First-principles data

InGaZnO4 (P2/m), Hf on In's site next to a vacancy of Ga, with its cations ordered, on the In site with 6 O neighbours at a mean 2.19 Å, net spin 1 μB at charge -1 and 0 μB at charge -2; HSE06 + one-dimensional multiphonon theory (remark: the carrier changes its orbital on the way; from an extrapolated curve; near or past the s-wave limit, so it only shows fast capture; such values missed their lab check badly, and real capture can be far faster); σ<sub>p</sub>(T = 300 K) for direct multiphonon capture of a hole at a defect of charge -2 4.8e-14 cm²; σ<sub>p</sub>(T = 150 K) for direct multiphonon capture of a hole at a defect of charge -2 6.9e-14 cm²; σ<sub>p</sub>(T = 450 K) for direct multiphonon capture of a hole at a defect of charge -2 4e-14 cm²; hole capture coefficient C<sub>p</sub> at 300 K by direct multiphonon capture, initial charge state -2 3.9e-07 cm³/s; local Arrhenius activation energy of the cross-section for capturing a hole at charge -2, near 300 K -0.01 eV
monoclinic HfO<sub>2</sub>, pair made of H at an interstitial site and Nb on the Hf site, net magnetization 1 μB (q = -1), 2 μB (q = -2), metastable geometry for q = -1; HSE06 + one-dimensional multiphonon theory (remark: the pair isn't bound at some charges; such values missed their lab check badly, and real capture can be far faster); direct multiphonon electron capture cross-section at 300 K, charge state -1 5.1e-17 cm²; direct multiphonon electron capture cross-section at 150 K, charge state -1 1.4e-17 cm²; direct multiphonon electron capture cross-section at 450 K, charge state -1 8.2e-17 cm²; C<sub>n</sub> (300 K, direct multiphonon capture, defect charge q = -1 before capture) 4.7e-10 cm³/s; activation energy of the electron capture cross-section near 300 K, charge state -1 0.04 eV
corundum (Al<sub>2</sub>O<sub>3</sub>), Na on the Al site, net magnetization 2 μB (q = +2), 3 μB (q = +1), metastable geometry for q = +1; DD-r2SCAN + one-dimensional multiphonon theory with HSE06 coupling (remark: the spin is unsure; a lower electronic state was found; the carrier changes its orbital on the way; from an extrapolated curve; other routes probably dominate; such values missed their lab check badly, and real capture can be far faster); direct multiphonon electron capture cross-section at 300 K, charge state +2 3.6e-19 cm²
4H-SiC, pair made of a Si monovacancy and a C-on-Si antisite, one Si(h) and one Si(k) site, total magnetic moment 2 μB in charge state 0 and 3 μB in charge state -1, metastable configuration for charge 0; r2SCAN + one-dimensional multiphonon theory with HSE06 coupling (remark: may be a broken-symmetry spin state; the spin is unsure; other routes probably dominate; such values missed their lab check badly, and real capture can be far faster); σ<sub>p</sub>(T = 300 K) for direct multiphonon capture of a hole at a defect of charge -1 5.2e-17 cm²
α-quartz SiO<sub>2</sub>, pair made of Ge on the Si site and Al on the Si site, spin magnetic moments of 1 and 0 μB in charge states 0 and -1, respectively; HSE06 + one-dimensional multiphonon theory (remark: from an extrapolated curve; near or past the s-wave limit, so it only shows fast capture; depends on where the coupling is taken; such values missed their lab check badly, and real capture can be far faster); σ<sub>p</sub>(T = 300 K) for direct multiphonon capture of a hole at a defect of charge -1 5.6e-13 cm²; σ<sub>p</sub>(T = 150 K) for direct multiphonon capture of a hole at a defect of charge -1 9.9e-13 cm²; σ<sub>p</sub>(T = 450 K) for direct multiphonon capture of a hole at a defect of charge -1 4.5e-13 cm²; hole capture coefficient C<sub>p</sub> at 300 K by direct multiphonon capture, initial charge state -1 3.2e-06 cm³/s; local Arrhenius activation energy of the cross-section for capturing a hole at charge -1, near 300 K -0.02 eV
wurtzite AlN, pair made of an Al monovacancy and Ca on the Al site, net magnetization 2 μB (q = -2), 1 μB (q = -3), metastable geometry for q = -2; DD-r2SCAN + one-dimensional multiphonon theory with HSE06 coupling (remark: the pair isn't bound at some charges; the carrier changes its orbital on the way; from an extrapolated curve; other routes probably dominate; such values missed their lab check badly, and real capture can be far faster); σ<sub>p</sub>(T = 300 K) for direct multiphonon capture of a hole at a defect of charge -3 3.6e-24 cm²
hexagonal GaN, pair made of a N self-interstitial and As on the N site, net magnetization 0 μB (q = +1), 1 μB (q = 0), metastable geometry for q = +1; HSE06 + one-dimensional multiphonon theory (remark: the pair isn't bound at some charges; other routes probably dominate; such values missed their lab check badly, and real capture can be far faster); direct multiphonon electron capture cross-section at 300 K, charge state +1 3.4e-22 cm²; direct multiphonon electron capture cross-section at 150 K, charge state +1 1.5e-22 cm²; direct multiphonon electron capture cross-section at 450 K, charge state +1 1.3e-21 cm²; C<sub>n</sub> (300 K, direct multiphonon capture, defect charge q = +1 before capture) 8.9e-15 cm³/s; activation energy of the electron capture cross-section near 300 K, charge state +1 0.07 eV; σ<sub>p</sub>(T = 300 K) for direct multiphonon capture of a hole at a defect of charge 0 1.4e-20 cm²
β-Ga<sub>2</sub>O<sub>3</sub>, pair made of an O monovacancy and Zr on the Ga site, Ga site with 6 O neighbours at a mean 2.00 Å and O site with 3 Ga neighbours at a mean 1.87 Å, magnetic moment 0 μ_B at q = +1 and 1 μ_B at q = 0; DD-r2SCAN + one-dimensional multiphonon theory with HSE06 coupling (remark: the pair isn't bound at some charges; other routes probably dominate; such values missed their lab check badly, and real capture can be far faster); direct multiphonon electron capture cross-section at 300 K, charge state +1 2.4e-19 cm²
Si-I, pair made of a substitutional Ga impurity and a substitutional Al impurity, spin magnetic moments of 0 and 1 μB in charge states 0 and -1, respectively; DD-r2SCAN + one-dimensional multiphonon theory with HSE06 coupling (remark: from an extrapolated curve; such values missed their lab check badly, and real capture can be far faster); direct multiphonon electron capture cross-section at 300 K, charge state 0 2.9e-18 cm²
wurtzite ZnO (P63mc), As on O's site, net spin 1 μB at charge +4 and 0 μB at charge +3; DD-r2SCAN + one-dimensional multiphonon theory with HSE06 coupling (remark: it has rearranged away from the named sites; one charge is never the lowest (negative U); the same atoms are lower as another defect; an unsure charge correction; from an extrapolated curve; other routes probably dominate; such values missed their lab check badly, and real capture can be far faster); direct multiphonon electron capture cross-section at 300 K, charge state +4 5e-20 cm²